{"compound": "the reaction CCO* → CO* + C* on Ir(211)", "method": "optB88-vdW//rev-vdW-DF2", "remark": "not checked against measurements", "reaction energy relative to isolated adsorbed species, without coadsorbate interactions [eV]": -1.14}
{"compound": "splitting of surface-bound HfNCl2 into surface-bound HfCl2 and one nitrogen adatom on the hafnium/nitrogen-terminated (100) face of HfN", "method": "rev-vdW-DF2", "remark": "this method puts whole depositions too far uphill; the program warned about an electronic state", "reaction energy relative to isolated adsorbed species, without coadsorbate interactions [eV]": 2.39}
{"compound": "the reaction Rh(C2H4)2(Cp)* → Rh(cyclo[CCHCHCHCH])(C2H4)2* + H* on Al/Rh-terminated RhAl(110)", "method": "rev-vdW-DF2", "remark": "this method puts whole depositions too far uphill", "reaction energy relative to isolated adsorbed species, without coadsorbate interactions [eV]": -1.04}
{"compound": "bare (110) face of tungsten", "system": "reaction MoCl5 → MoCl4* + Cl* at a full inhibitor layer of diethyl sulfide (bound by Et2S → C2H5S* + C2H5*; 2.7 per nm²), supercell area of 1.48 nm²", "method": "optB88-vdW//r2SCAN+rVV10", "remark": "not checked against measurements; the inhibitors move aside, over an unknown barrier", "adsorbed-product state energy with respect to the isolated reactants [eV]": -2.69}